DFT results

Calculations on a Zr atom (bonded to 7 O at 2.02 to 2.43 Å; 3.3 Å into the amorphous ZrO2 from the electrode's outer plane) in a stack of TiN(001)/a-ZrO2/TiN(001) MIM structure with 5.2 added oxygen atoms per nm² with r²SCAN ΔSCF (remark: atoms' shifts narrowly missed their lab check; one small model of the interface; a final state screened by an electron from the metal, up to 1 eV under the poorly screened one; the oxide's binding energies are probably too high) yield a Fermi-referenced Zr 3d binding energy of the solid minus the vacuum-referenced value for ZrF4 gas of -8.99 eV.
Calculations on a Zr atom (bonded to 7 O at 2.08 to 2.60 Å; 3.4 Å from the defect's centre; 2.9 Å into the orthorhombic Hf0.5Zr0.5O2 from the electrode's outer plane that the polarization points towards) at H on O's site (1.1 Å outside the electrode's outer plane that the polarization points towards) in a stack of orthorhombic Hf0.5Zr0.5O2 between W(001) electrodes with 6.0 more O per nm² with PBEsol ΔSCF on r²SCAN geometries (remark: atoms' shifts narrowly missed their lab check; one small model of the interface; the stack has a lower, rebuilt form; includes a wider rearrangement of the stack; a final state screened by an electron from the metal, up to 1 eV under the poorly screened one; the oxide's binding energies are probably too high) yield a Fermi-referenced Zr 3d binding energy of the solid minus the vacuum-referenced value for ZrF4 gas of -9.55 eV.